First-principles data

CuAuAgIn2Sn (Pmm2, #25)
functional: PET-OMAD-S (machine-learned potential)
energy of mixing from Au2AgIn2Sn and Cu2AgIn2Sn in the P-4m2 structure: 4.014 meV/atom